First-principles data

tetragonal Na$_{2}$SrP$_{4}$O$_{12}$ (#125) | r2SCAN (remark: without LO-TO splitting) | maximum zone-center phonon frequency (no LO-TO splitting) 1274 cm-1
beta-BaV$_{2}$(P$_{2}$O$_{7}$)$_{2}$ | r2SCAN+U (remark: without LO-TO splitting) | maximum zone-center phonon frequency (no LO-TO splitting) 1222 cm-1
MgHg3Se4 (P-43m) | r2SCAN+rVV10 (remark: without LO-TO splitting) | maximum zone-center phonon frequency (no LO-TO splitting) 279 cm-1
rhombohedral ZrNb$_{3}$(PO$_{4}$)$_{6}$ (#146) | r2SCAN (remark: has imaginary modes; without LO-TO splitting) | maximum zone-center phonon frequency (no LO-TO splitting) 1252 cm-1
monoclinic Cs$_{3}$BAs$_{2}$ (#15) | r2SCAN+rVV10 (remark: without LO-TO splitting) | maximum zone-center phonon frequency (no LO-TO splitting) 1000 cm-1
rhombohedral RbNa$_{2}$Au$_{3}$As$_{2}$ (#166) | r2SCAN+rVV10 (remark: without LO-TO splitting) | maximum zone-center phonon frequency (no LO-TO splitting) 232 cm-1
monoclinic C$_{4}$H$_{6}$CdO$_{2}$S$_{4}$ (#15) | r2SCAN+rVV10 (remark: without LO-TO splitting) | maximum zone-center phonon frequency (no LO-TO splitting) 3154 cm-1
rhombohedral Ca$_{3}$Lu$_{4}$O$_{9}$ (#146) | r2SCAN (remark: without LO-TO splitting) | maximum zone-center phonon frequency (no LO-TO splitting) 670 cm-1
monoclinic CsRbAuSb (#11) | r2SCAN+rVV10 (remark: without LO-TO splitting) | maximum zone-center phonon frequency (no LO-TO splitting) 179 cm-1
ZrTiN2 (P4/mmm) | r2SCAN (remark: without LO-TO splitting) | maximum zone-center phonon frequency (no LO-TO splitting) 569 cm-1
Eu(OH)3 (P63/m) | r2SCAN (remark: Force constants that were fitted to randomly displaced supercells do give a clearly imaginary mode, which these waves may have missed; without LO-TO splitting) | maximum zone-center phonon frequency (no LO-TO splitting) 3796 cm-1
Mg(VO)2(PO4)2 (P21/c) | r2SCAN+U (remark: without LO-TO splitting) | maximum zone-center phonon frequency (no LO-TO splitting) 1157 cm-1
spinel nickel germanate | PBEsol+U (remark: without LO-TO splitting) | maximum zone-center phonon frequency (no LO-TO splitting) 735 cm-1
orthorhombic CsBaVF$_{6}$ (#74) | r2SCAN+U (remark: has imaginary modes; without LO-TO splitting) | maximum zone-center phonon frequency (no LO-TO splitting) 544 cm-1
monoclinic CaNi(SO$_{4}$)$_{2}$ (#12) | r2SCAN+U (remark: has imaginary modes; without LO-TO splitting) | maximum zone-center phonon frequency (no LO-TO splitting) 1256 cm-1
O3-type sodium ferrite | r2SCAN+U (remark: without LO-TO splitting) | maximum zone-center phonon frequency (no LO-TO splitting) 550 cm-1
Zr2Br3Cl3 (P-62m) | r2SCAN+rVV10 (remark: without LO-TO splitting) | maximum zone-center phonon frequency (no LO-TO splitting) 315 cm-1
hexagonal aluminum phosphite (#176) | r2SCAN (remark: without LO-TO splitting) | maximum zone-center phonon frequency (no LO-TO splitting) 2544 cm-1
β-aluminium telluride | r2SCAN+rVV10 (remark: without LO-TO splitting) | maximum zone-center phonon frequency (no LO-TO splitting) 390 cm-1
cubic ZrNi$_{4}$Zn (#216) | r2SCAN (remark: without LO-TO splitting) | maximum zone-center phonon frequency (no LO-TO splitting) 386 cm-1
CdCN3H6Br3 (C2/c) | r2SCAN+rVV10 (remark: without LO-TO splitting) | maximum zone-center phonon frequency (no LO-TO splitting) 3644 cm-1
NaHoGeO4 (Pnma) | r2SCAN (remark: without LO-TO splitting) | maximum zone-center phonon frequency (no LO-TO splitting) 844 cm-1
3BS (Pb$_{4}$O$_{2}$(SO$_{4}$)(OH)$_{2}$) | r2SCAN+rVV10 (remark: without LO-TO splitting) | maximum zone-center phonon frequency (no LO-TO splitting) 3765 cm-1
orthorhombic dicalcium ferrite (#55) | r2SCAN+U (remark: has imaginary modes; without LO-TO splitting) | maximum zone-center phonon frequency (no LO-TO splitting) 715 cm-1